| Compound | Case | Method | Distance between the newly bonded Co and Cl atoms in the first product [Å] | Mayer bond order of the new Co-Cl bond in the first product | Hirshfeld partial charge on the Co atom of the first product [e] | Length of the newly formed H–N bond in the second product [Å] | Second-product Mayer bond order for the newly created H–N bond |
|---|---|---|---|---|---|---|---|
| gas-phase protolysis Co(Me-amd)2 + HCl → Co(Me-amd)Cl + HMe-amd | HMe-amd: N,N'-dimethylacetamidine, Me-amd: N,N'-dimethylacetamidinate | ωB97X-D3(BJ) | 2.15 | 1.01 | 0.39 | 1.00 | 0.97 |